DFT results

| compound | space group | theory | remark | energy relative to the composition-weighted average of MgS and BaS in their Fm$\bar{3}$m forms [meV/atom] |
|---|---|---|---|---|
| BaMgS$_{2}$ | P4/mmm | PET-OMAD-S (machine-learned potential) | doubtful: the cell and its end members may not have kept one structure | 344.2 |